Y2Au2In3 in C2/m by r2SCAN meta-GGA → real part ε1 of the complex permittivity for 633 nm light -6.3, imaginary relative permittivity (2nk) at 633 nm 20
Ba3 H5 I1 in Cmcm by r²SCAN shifted to the HSE06 gap → direct optical absorption onset E_onset at 1 μm⁻¹ 3.77 eV, calculated absorption onset relative to the band gap 0.30 eV, direct optical absorption onset E_onset at 10 μm⁻¹ 4.14 eV, direct optical absorption coefficient α at λ = 589 nm 0.00 per μm, ideal solar cell efficiency for a 0.5 μm thick absorber with direct absorption only 0.4 %
Ba2 N8 Sr1 U3 in R3m by r2SCAN meta-GGA → calculated smallest direct gap including spin–orbit coupling (SOC) 1.24 eV
Al3 Ba3 In8 in C2/m by r2SCAN meta-GGA → E_form -0.38 eV per atom
I2 Pb2 Se1 in R-3m by r²SCAN+rVV10 → electron effective mass in the ab plane 0.24 m₀, me* along c 0.88 m₀
Bi1 Na2 S4 Sc1 in P2/m by r2SCAN meta-GGA → calculated bandgap 2.07 eV
Bi1 Eu1 Na3 P2 Sr2 in Amm2 by r²SCAN+rVV10 → calculated bandgap 0.14 eV
1T-tantalum carbosulfide in P-3m1 by r²SCAN+rVV10 → Vzz at the S nucleus -1.71 ×10²¹ V/m², electric field gradient asymmetry η at the sulfur nucleus 0.00, magnitude of e²qQ/h at the S site 2.86 MHz, highest zero-field quadrupole resonance frequency of the S nuclei 1.43 MHz